Simulation summary

Within HSE06 hybrid DFT, the (10-10) surface of Zn2Mo3O8 [P63mc] (ending in half a plane of O over O, from the bulk band edges) is found to have an ionization energy of 6.35 eV. As measured, Zn2Mo3O8 (P63mc) has an ionisation energy of 6.3 eV (polycrystalline film, unintentionally n-type).